Calculated properties

[CCSD(T) with measured sublimation enthalpies] reaction 4 Zn(C2H5)2(g) + RuCl4(g) → Ru(s) + 4 Zn(C2H5)Cl(g) + 4 C2H4(g) + 2 H2(g): reaction enthalpy at 298 K = -3.90 eV